Q: What does r2SCAN+rVV10 give for an MFM capacitor at V = 0 (film: Pca21 ZrO₂ (001), both electrodes: Mo (110)) (8 cation planes thick, bcc Mo strained to fit the film, abrupt single-domain model, polarization counted from cubic fluorite, with 1/2 H added for each outermost cation at its top interface, polarized toward the top interface) (remark: not checked against measurements)?
A: The out-of-plane electric field Ez inside the film (negative if antiparallel to P) is -0.6 MV/cm.